crystal & case & method & remark & result \\
\hline
a-InGaO (In:Ga = 2:1) & O atom (bonded to 2 In and 1 Ga; 3.81 Å from the defect) at interstitial H (charge -1; as a hydroxyl; nearest metals In at 2.8 Å, In at 2.9 Å, Ga at 2.9 Å, In at 3.0 Å and In at 3.1 Å) & r2SCAN meta-GGA & such values missed their lab check; a learned potential made the glass; metals trap two of the electrons, and in HSE06 such forms are almost never as stable as charge +1; includes a lasting rearrangement of the glass & electric quadrupole coupling constant C_Q of the O-17 nucleus 4.02 MHz; electric-field-gradient (EFG) asymmetry η 0.57 \\
a-GaZnO (Ga:Zn = 5:1) & O atom (bonded to 3 Ga and 1 Zn at 1.86 to 2.43 Å), quenched sample no. 5, free of defects & r2SCAN with semicore states & such values missed their lab check; a learned potential made the glass & electric quadrupole coupling constant C_Q of the O-17 nucleus 2.12 MHz \\
amorphous In-Ga oxide (In:Ga = 1:5) & O atom (bonded to 1 In and 2 Ga; 3.52 Å from the defect) at interstitial H (charge +1; as a hydroxyl; nearest metals Ga at 2.3 Å, Ga at 2.5 Å, In at 2.8 Å, Ga at 2.8 Å and In at 3.3 Å) & HSE06 on r2SCAN geometries & such values missed their lab check; a learned potential made the glass; includes a lasting rearrangement of the glass & electric quadrupole coupling constant C_Q of the O-17 nucleus 4.37 MHz \\
amorphous indium gallium zinc oxide with an atomic ratio of In:Ga:Zn = 2:1:3 & O atom (bonded to 2 In and 2 Zn; 2.57 Å from the defect) at interstitial H (charge -1; as H on metal; nearest metals Zn at 1.7 Å, Zn at 1.7 Å, Zn at 2.5 Å, Zn at 2.7 Å and In at 3.0 Å) & LAK on r2SCAN geometries & such values missed their lab check; a learned potential made the glass; usually not the lowest form at this charge; includes a lasting rearrangement of the glass & electric quadrupole coupling constant C_Q of the O-17 nucleus 2.81 MHz \\
amorphous indium gallium zinc oxide with an atomic ratio of In:Ga:Zn = 3:2:1 & O atom (bonded to 1 In, 1 Ga and 1 Zn; 3.23 Å from the defect) at interstitial H (charge -1; as a hydroxyl; nearest metals Ga at 2.3 Å, Ga at 2.6 Å, Zn at 2.6 Å, Ga at 2.7 Å and In at 2.9 Å) & r2SCAN meta-GGA & such values missed their lab check; a learned potential made the glass; it may ionize in a larger cell; metals trap two of the electrons, and in HSE06 such forms are almost never as stable as charge +1 & electric quadrupole coupling constant C_Q of the O-17 nucleus -3.91 MHz; electric-field-gradient (EFG) asymmetry η 0.52 \\
a-InZnO (In:Zn = 1:2) & O atom (bonded to 2 In and 2 Zn; 2.80 Å from the defect) at an O vacancy holding one H (charge +1; as H on metal; the missing O was bonded to 3 In and 2 Zn; nearest metals Zn at 1.9 Å, In at 2.1 Å, In at 2.5 Å, In at 2.7 Å and Zn at 2.7 Å) & LAK on r2SCAN geometries & such values missed their lab check; a learned potential made the glass & electric quadrupole coupling constant C_Q of the O-17 nucleus -2.20 MHz \\
amorphous indium gallium zinc oxide with an atomic ratio of In:Ga:Zn = 1:3:2 & O atom (neighbours Ga at 1.82 Å (which has 4 O), Ga at 1.88 Å (4 O), Zn at 1.96 Å (3 O); 2.97 Å from the defect) at an O vacancy (charge 0; the missing O was bonded to 1 In and 2 Zn; nearest metals Zn at 1.8 Å, In at 1.8 Å, Zn at 1.8 Å, In at 3.4 Å and In at 3.4 Å) & LAK on r2SCAN geometries & such values missed their lab check; a learned potential made the glass & electric quadrupole coupling constant C_Q of the O-17 nucleus 5.72 MHz; electric-field-gradient (EFG) asymmetry η 0.35 \\
a-GaZnO (Ga:Zn = 2:1) & O atom (bonded to 3 Ga; 3.51 Å from the defect) at interstitial H (charge +1; as a hydroxyl; nearest metals Ga at 2.4 Å, Zn at 2.5 Å, Zn at 2.6 Å, Ga at 2.8 Å and Ga at 3.1 Å) & LAK on r2SCAN geometries & such values missed their lab check; a learned potential made the glass & electric quadrupole coupling constant C_Q of the O-17 nucleus 5.06 MHz \\
amorphous indium gallium zinc oxide with an atomic ratio of In:Ga:Zn = 1:3:6 & O atom (bonded to 1 In, 1 Ga and 1 Zn; 2.99 Å from the defect) at an O vacancy holding two H (charge 0; as two H on metals; the missing O was bonded to 1 Ga and 3 Zn; nearest metals Ga at 1.6 Å, Zn at 2.1 Å, Zn at 2.2 Å, Zn at 2.7 Å and Zn at 3.4 Å) & HSE06 on r2SCAN geometries & such values missed their lab check; a learned potential made the glass & electric quadrupole coupling constant C_Q of the O-17 nucleus 5.03 MHz \\
a-InZnO (In:Zn = 1:5) & O atom (bonded to 2 In and 2 Zn; 3.26 Å from the defect) at an O vacancy holding one H (charge -1; as H on metal; the missing O was bonded to 1 In and 3 Zn; nearest metals Zn at 1.7 Å, Zn at 1.9 Å, In at 2.1 Å, Zn at 2.6 Å and Zn at 2.9 Å) & r2SCAN meta-GGA & such values missed their lab check; a learned potential made the glass; it may ionize in a larger cell; metals trap two of the electrons, and in HSE06 such forms are almost never as stable as charge +1 & electric quadrupole coupling constant C_Q of the O-17 nucleus 2.87 MHz; electric-field-gradient (EFG) asymmetry η 0.42 \\
amorphous In-Ga oxide (In:Ga = 1:1) & O atom (bonded to 2 In and 1 Ga; 2.89 Å from the defect) at an O vacancy with one H 2.1 Å away (charge -1; as H on metal; the missing O was bonded to 3 Ga; the metals nearest to the vacant site are Ga at 1.7 Å, In at 1.7 Å, Ga at 2.7 Å, Ga at 3.3 Å and Ga at 3.4 Å) & HSE06 on r2SCAN geometries & such values missed their lab check; a learned potential made the glass; metals trap two of the electrons, and in HSE06 such forms are almost never as stable as charge +1; includes a lasting rearrangement of the glass & electric quadrupole coupling constant C_Q of the O-17 nucleus 5.79 MHz \\
a-InZnO (In:Zn = 5:1) & O atom (bonded to 3 In at 2.05 to 2.16 Å), quenched sample no. 5, free of defects & r2SCAN with semicore states & such values missed their lab check; a learned potential made the glass & electric quadrupole coupling constant C_Q of the O-17 nucleus 3.78 MHz \\
a-InGaO (In:Ga = 1:2) & O atom (bonded to 2 In and 1 Ga; 3.84 Å from the defect) at an O vacancy (charge 0; the missing O was bonded to 2 Ga; nearest metals Ga at 1.6 Å, Ga at 1.7 Å, Ga at 2.6 Å, In at 3.3 Å and In at 3.5 Å) & LAK on r2SCAN geometries & such values missed their lab check; a learned potential made the glass & electric quadrupole coupling constant C_Q of the O-17 nucleus 4.92 MHz \\
a-InGaO (In:Ga = 3:1) & O atom (bonded to 2 In and 1 Ga; 2.90 Å from the defect) at interstitial H (charge +1; as a hydroxyl; nearest metals Ga at 2.4 Å, In at 2.6 Å, In at 2.7 Å, In at 2.9 Å and In at 3.1 Å) & LAK on r2SCAN geometries & such values missed their lab check; a learned potential made the glass & electric quadrupole coupling constant C_Q of the O-17 nucleus 4.33 MHz \\
a-GaZnO (Ga:Zn = 1:2) & O atom (bonded to 1 Ga and 2 Zn; 3.15 Å from the defect) at an O vacancy (charge +2; the missing O was bonded to 1 Ga and 2 Zn; nearest metals Zn at 2.0 Å, Ga at 2.0 Å, Zn at 2.2 Å, Ga at 3.2 Å and Zn at 3.2 Å) & r2SCAN meta-GGA & such values missed their lab check; a learned potential made the glass; includes a lasting rearrangement of the glass & electric quadrupole coupling constant C_Q of the O-17 nucleus 4.60 MHz; electric-field-gradient (EFG) asymmetry η 0.37 \\
amorphous indium gallium zinc oxide with an atomic ratio of In:Ga:Zn = 10:1:1 & O atom (bonded to 3 In; 2.61 Å from the defect) at an O vacancy (charge 0; the missing O was bonded to 4 In; nearest metals In at 1.5 Å, In at 1.9 Å, In at 2.4 Å, In at 2.6 Å and In at 3.7 Å) & r2SCAN meta-GGA & such values missed their lab check; a learned potential made the glass; includes a lasting rearrangement of the glass & electric quadrupole coupling constant C_Q of the O-17 nucleus 4.35 MHz; electric-field-gradient (EFG) asymmetry η 0.64 \\
amorphous In-Ga-Zn oxide (In:Ga:Zn = 1:4:1) & O atom (bonded to 2 In, 1 Ga and 1 Zn; 3.22 Å from the defect) at an O vacancy (charge +2; the missing O was bonded to 1 In, 2 Ga and 1 Zn; nearest metals In at 2.4 Å, Ga at 2.5 Å, Zn at 2.7 Å, Ga at 2.8 Å and Zn at 3.2 Å) & r2SCAN meta-GGA & such values missed their lab check; a learned potential made the glass; includes a lasting rearrangement of the glass & electric quadrupole coupling constant C_Q of the O-17 nucleus 1.84 MHz; electric-field-gradient (EFG) asymmetry η 0.78 \\
a-InGaZnO$_{4}$ (low density, 5.53 g/cc) & O atom (bonded to 1 In, 1 Ga and 1 Zn; 3.34 Å from the defect) at an O vacancy with one H 2.5 Å away (charge -1; as H on metal; the missing O was bonded to 4 In; the metals nearest to the vacant site are In at 1.9 Å, In at 2.0 Å, In at 2.5 Å, In at 2.7 Å and Ga at 3.6 Å) & LAK on r2SCAN geometries & such values missed their lab check; a learned potential made the glass; metals trap two of the electrons, and in HSE06 such forms are almost never as stable as charge +1; includes a lasting rearrangement of the glass & electric quadrupole coupling constant C_Q of the O-17 nucleus 5.22 MHz \\
non-crystalline In$_{2}$O$_{3}$ & O atom (bonded to 4 In; 3.76 Å from the defect) at interstitial H (charge +1; as a hydroxyl; nearest metals In at 2.6 Å, In at 2.6 Å, In at 2.6 Å, In at 2.7 Å and In at 2.8 Å) & r2SCAN meta-GGA & such values missed their lab check; a learned potential made the glass & electric quadrupole coupling constant C_Q of the O-17 nucleus 5.22 MHz; electric-field-gradient (EFG) asymmetry η 0.49 \\
non-crystalline Ga$_{2}$O$_{3}$ & O atom (bonded to 3 Ga; 2.55 Å from the defect) at an O vacancy (charge +2; the missing O was bonded to 4 Ga; nearest metals Ga at 2.1 Å, Ga at 2.1 Å, Ga at 2.3 Å, Ga at 2.4 Å and Ga at 3.1 Å) & r2SCAN meta-GGA & such values missed their lab check; a learned potential made the glass & electric quadrupole coupling constant C_Q of the O-17 nucleus 5.35 MHz; electric-field-gradient (EFG) asymmetry η 0.63 \\
amorphous In-Zn oxide (In:Zn = 2:1) & O atom (bonded to 3 In and 1 Zn; 3.44 Å from the defect) at interstitial H (charge -1; as a hydroxyl; nearest metals In at 2.5 Å, Zn at 2.5 Å, In at 2.6 Å, In at 2.7 Å and In at 3.0 Å) & r2SCAN meta-GGA & such values missed their lab check; a learned potential made the glass; it may ionize in a larger cell; metals trap two of the electrons, and in HSE06 such forms are almost never as stable as charge +1; the sign means little, as η is near 1 & electric quadrupole coupling constant C_Q of the O-17 nucleus 1.30 MHz; electric-field-gradient (EFG) asymmetry η 0.99 \\
a-InZnO (In:Zn = 1:1) & O atom (bonded to 2 In and 2 Zn; 2.70 Å from the defect) (the lower in coupling of 2 such) at an O vacancy with one H 4.6 Å away (charge -1; as H on metal; the missing O was bonded to 3 In and 1 Zn; the metals nearest to the vacant site are In at 1.7 Å, In at 2.3 Å, In at 2.5 Å, In at 2.5 Å and Zn at 3.5 Å) & LAK on r2SCAN geometries & such values missed their lab check; a learned potential made the glass; it may ionize in a larger cell; metals trap two of the electrons, and in HSE06 such forms are almost never as stable as charge +1 & electric quadrupole coupling constant C_Q of the O-17 nucleus -1.92 MHz \\
a-InZnO (In:Zn = 1:3) & O atom (bonded to 2 In and 2 Zn; to 3 In and 1 Zn without the defect; 3.77 Å from the defect) at interstitial H (charge -1; as a hydroxyl; nearest metals Zn at 2.3 Å, Zn at 2.4 Å, Zn at 2.4 Å, In at 2.7 Å and Zn at 2.8 Å) & LAK on r2SCAN geometries & such values missed their lab check; a learned potential made the glass; it may ionize in a larger cell; metals trap two of the electrons, and in HSE06 such forms are almost never as stable as charge +1; includes a lasting rearrangement of the glass & electric quadrupole coupling constant C_Q of the O-17 nucleus -3.12 MHz \\
a-GaZnO (Ga:Zn = 1:5) & O atom (bonded to 4 Zn at 1.94 to 2.07 Å), quenched sample no. 4, free of defects & LAK on r2SCAN geometries & such values missed their lab check; a learned potential made the glass & electric quadrupole coupling constant C_Q of the O-17 nucleus -1.50 MHz \\